Computed values

compound; system; functional; remark; result
low-density a-InGaZnO4 model with ρ = 4.75 g·cm⁻³; "O vacancy (charge +1; the missing O was bonded to 2 In and 1 Ga; nearest metals In at 1.6 Å, Ga at 1.9 Å, Zn at 2.5 Å, In at 2.8 Å and Ga at 3.0 Å)"; LAK on r2SCAN geometries; "not checked against measurements; a learned potential made the glass; this form is never the stable one in HSE06"; "standard deviation of the whole ESR pattern from In, Ga and H hyperfine splittings 188.4 mT; standard deviation of the whole ESR pattern from In, Ga and H hyperfine splittings (without the nucleus that adds most) 17.7 mT; participation ratio of the spin (as a share of a cell of about 170 atoms) 0.055"
Cl-substituted α-quartz SiO2(0001) (2.8 O nm⁻² removed from the clean siloxane surface, 2 Cl added per O removed); reaction O(surface) + 2 HCl(g) → 2 Cl(surface) + H2O(g), surface area of 1.44 nm² per cell; r2SCAN+rVV10; "not checked against measurements; a rebuilt layer, which a real surface needn't reach"; "mean reaction energy (from zero up to this coverage) 0.20 eV; mean reaction energy (from 1.4 per nm² up to this coverage) 0.16 eV"